We ran rev-vdW-DF2 on the reaction Rh(CH2CHCHCH2)(Cp)* → Rh(CH2CHCCH2)(Cp)* + H* on Rh(211) precovered with 7.9 NH per nm² (1.78 nm² cell) (remark: this method missed its lab check on clean surfaces' barriers; it binds differently on the clean surface) and found that its ΔΔE_TS (covered − clean, each vs. gas phase) is 2.64 eV.
We ran rev-vdW-DF2 on the surface reaction CH3OH(ads) → CH2OH(ads) + H(ads) on Ir(111) precovered with 1.9 ethylcyclopentadienyl groups per nm² (1.61 nm² cell) (remark: this method missed its lab check on clean surfaces' barriers; it binds differently on the clean surface; the clean surface's cell may differ in width) and found that its ΔΔE_TS (covered − clean, each vs. gas phase) is 0.14 eV.